Simulation summary

orthorhombic titanium disilicide [No. 70], C54-type, lattice parameters ordered b < a < c, equal triaxial tension
functional: RPBE
hydrostatic tensile stress (at 0.8% mean linear strain): 3.04 GPa
hydrostatic tensile stress (at 2% mean linear strain): 6.97 GPa
hydrostatic tensile stress (at 4% mean linear strain): 12.1 GPa
hydrostatic tensile stress (at 6% mean linear strain): 15.8 GPa
hydrostatic tensile stress (at 8% mean linear strain): 18.3 GPa